Formula  Symmetry  System  Theory  Softest optical mode frequency at q = 0 (negative if unstable) [cm⁻¹]
TiMoS3Se  P3m1, #156  +1.5% uniaxial strain parallel to [11-20]  rVV10  25.77
ordered Nb0.25Ta0.75  P42/mmc, #131  -  PET-MAD-S 1.6 (machine-learned potential)  73.26